When a neutral P monovacancy (V$_{\mathrm{P}}$) (site 4 of 5) in a sheet of AsP$_5$ (arsenic-rich, 30 atoms/cell) is calculated with DFT-PBEsol, the defect formation energy is 1.76 eV.
When a neutral O monovacancy (V$_{\mathrm{O}}$) (4-fold site) in La$_2$Zr$_2$O$_5$Te$_2$ in I4/mmm, #139 (33-atom cell, μ$_i$ = μ$_i$(pure element)) is calculated with MACE-MPA-0 (machine-learned potential), the defect formation energy is 6.56 eV.
When Ca$_3$N$_2$ in C2/m, #12 is calculated with DFT-HSE06, the computed band gap is 2.38 eV. As measured, Ca3N2 (α, anti-bixbyite, Ia-3) has a band gap of 1.55 eV.
When LaPt$_2$SnP (110) in P4/nmm, #129 (thickness t = 6.7 Å) is calculated with DFT-PBEsol, the computed band gap is 0.00 eV.
We ran DFT-PBEsol on WRuNi$_2$ in I$\bar{4}$m2, #119 and found that its density of states within about 0.4 eV of the Fermi level is 0.988 states/eV per atom.
We ran PET-MAD-S 1.6 (machine-learned potential) on MgPd$_2$Sb (110) in Fm$\bar{3}$m, #225 (thickness t = 11.4 Å) and found that its surface energy is 0.77 J/m2.
When a (010) film of Sc4FeGa (about 12 Å thick (on the ordered crystal's own axes)) is calculated with DFT-PBEsol, the work function is 3.39 eV.
When Sc$_4$C$_2$SSe (11$\bar{2}$0) in P$\bar{6}$m2, #187 (thickness t = 5.2 Å) is calculated with DFT (LDA), the ionization energy is 4.35 eV.
We ran DFT-r2SCAN on Y$_3$AsS$_2$ in Immm, #71 and found that its density of states within about 0.2 eV of the Fermi level is 0.365 states/eV per atom.
We ran MS-PBEl on HgP$_2$ in Cm, #8 (remark: doubtful: it includes the strain energy of another functional's geometry) and found that its energy of formation is 0.03 eV/atom.
When YTaAl in P4/nmm, #129 is calculated with DFT-r2SCAN, the energy of formation is -0.25 eV/atom.
When Ag$_3$Al$_7$ (110) in C2/m, #12 (thickness t = 8.7 Å) is calculated with HSEsol (remark: doubtful: it includes the strain energy of another functional's geometry), the surface energy is 0.96 J/m2.
We ran DFT-PBEsol on gamma′-TiCo$_3$ (311) (thickness t = 6.4 Å) and found that its surface energy is 2.96 J/m2.
When a neutral Sn monovacancy (V$_{\mathrm{Sn}}$) in CaLa$_2$SnN in P4/mmm, #123 (30-atom cell, μ$_i$ = μ$_i$(pure element)) is calculated with DFT-HSE06 (remark: doubtful: it includes the strain energy of another functional's geometry), the defect formation energy is 4.27 eV.
We ran PBE0 on ScInGa$_2$O$_6$ in Cm, #8 and found that its computed widest gap near the Fermi level is 4.545 eV and its computed gap between filled and empty levels is 4.545 eV.
When WMnGa2O8 in Cmmm, No. 65 is calculated with r2SCAN+rVV10, the computed band gap is 0.98 eV.